Simulation summary

Q: What does optB88-vdW//rev-vdW-DF2 give for SiFI<sub>2</sub>* → SiFI* + I* on Ru/Si-terminated RuSi(110) with the CsCl structure (remark: not checked against measurements)?
A: The ΔE<sub>rxn</sub> (species adsorbed separately) is 0.10 eV.

Q: What does scalar-relativistic MP2 give for an isolated pair of neutral V and Cu atoms (lowest electronic state found, relative to the separate atoms) (remark: not checked against measurements)?
A: The energy relative to the separated atoms at R = 0.6 Å is 585.5 eV, the energy relative to the separated atoms at R = 0.7 Å is 326.4 eV, the energy relative to the separated atoms at R = 0.8 Å is 193.3 eV, the energy relative to the separated atoms at R = 0.9 Å is 117.8 eV, the energy relative to the separated atoms at R = 1 Å is 71.79 eV and the energy relative to the separated atoms at R = 1.4 Å is 10.05 eV.

Q: What does LC-ωPBE-D3(BJ)/SMD//B3LYP-D4 give for the aqueous oxidation of the In-As bond of InCl2(H2O)-AsH2 (a cluster model of InAs) by H2O2 (3 further explicit waters, etchant at 1 mol/L, multistep oxidation) (remark: this method missed its lab check; B3LYP-D4 and ωB97M-V disagree, so the saddle may be misplaced; the metal has fewer neighbors than in many solids, so may react far more easily than its film; the metal may hold too few waters; ωB97M-V's barriers on metals are below measured ones)?
A: The largest free energy barrier at 25 °C measured from the reactants or any preceding minimum is 130.6 kJ mol⁻¹ and the log₁₀(k<sub>TST</sub>/s⁻¹) per bond (25 °C, [etchant] = 1 M) is -10.1.

Q: What does PBEsol + harmonic transition-state theory on rescaled r2SCAN geometries and vibrations give for S hopping between interstitial positions in AlNi (space group Pm-3m, cubic) (remark: not checked against measurements; the small cell strains the saddle, raising its energy; most of the impurity would be trapped at vacancies, so a measured diffusivity would be lower)?
A: The log₁₀ D (D in m²/s) at 100 °C is -13.0, the log₁₀ D (D in m²/s) at 400 °C is -10.5, the log₁₀ D (D in m²/s) at 800 °C is -9.3, the diffusion E<sub>a</sub> (local Arrhenius slope, 400 °C) is 0.42 eV and the log₁₀[D₀/(m² s⁻¹)] at 400 °C is -7.3.